With ωB97M-V//ωB97X-D3(BJ), we obtain for the gas-phase dissociative electron attachment e⁻ + Zr(OiPr)3 → Zr(OiPr)2⁻ + OiPr (remark: not checked against measurements) a thermochemical onset at 0 K of 4.54 eV.
With ωB97M-V//ωB97X-D3(BJ), we obtain for electron-impact polar dissociation of W(NH3) gas to W⁻ + NH3⁺ (remark: not checked against measurements) a thermochemical onset at 0 K of 10.24 eV.
With CCSD(T)//ωB97X-D3(BJ), we obtain for the gas-phase dissociative ionization e⁻ + CClI2 → CClI⁺ + I + 2 e⁻ (remark: not checked against measurements) a thermochemical onset at 0 K of 10.30 eV.
Calculations on the gas-phase dissociative electron attachment e⁻ + CoOBr2 → CoOBr + Br⁻ with r2SCAN-D4//ωB97X-D3(BJ) (remark: not checked against measurements; the double hybrid and the other functionals disagree) yield a thermochemical onset at 0 K of -1.34 eV.
Calculations on the dissociative ionization channel e⁻ + GeH2F → GeH2⁺ + F + 2e⁻ (gas phase, cation as an ion–neutral complex) with ωB97M-V//ωB97X-D3(BJ) (remark: not checked against measurements) yield a thermochemical onset at 0 K of 12.88 eV.
With B2GP-PLYP-D3(BJ)//ωB97X-D3(BJ), we obtain for the gas-phase dissociative electron attachment e⁻ + C6H5Cl → C6H4Cl (SMILES Clc1[c]cccc1) + H⁻ (parent molecule: chlorobenzene) (remark: not checked against measurements) a thermochemical onset at 0 K of 4.35 eV.
With CCSD(T)//ωB97X-D3(BJ), we obtain for the gas-phase dissociative electron attachment e⁻ + SnMeBr → SnMe + Br⁻ (remark: not checked against measurements) a thermochemical onset at 0 K of 0.15 eV.
Calculations on the gas-phase dissociative electron attachment e⁻ + SiEt(NMe2)2 → SiEt(NMe2)⁻ + NMe2 with r2SCAN-D4//ωB97X-D3(BJ) (remark: not checked against measurements) yield a thermochemical onset at 0 K of 2.17 eV.
Calculations on the Mo(OH)3⁺ + OH + 2e⁻ channel in electron ionization of gas-phase Mo(OH)4 with B2GP-PLYP-D3(BJ)//ωB97X-D3(BJ) (remark: not checked against measurements; a ground state's spin is unsure) yield a thermochemical onset at 0 K of 11.04 eV.
Calculations on the gas-phase DEA reaction ZrCl3(NC4H8) + e⁻ → ZrCl2(NC4H8)⁻ + Cl (ligand: pyrrolidino) with B2GP-PLYP-D3(BJ)//ωB97X-D3(BJ) (remark: not checked against measurements) yield a thermochemical onset at 0 K of 4.29 eV.
With r2SCAN-D4//ωB97X-D3(BJ), we obtain for the gas-phase ion-pair formation e⁻ + SbH2Me → SbH2⁻ + CH3⁺ + e⁻ (remark: not checked against measurements) a thermochemical onset at 0 K of 11.05 eV.
Calculations on the gas-phase dissociative electron attachment e⁻ + SiMeBr3 → SiMeBr2 + Br⁻ with CCSD(T)//ωB97X-D3(BJ) (remark: not checked against measurements) yield a thermochemical onset at 0 K of 0.68 eV.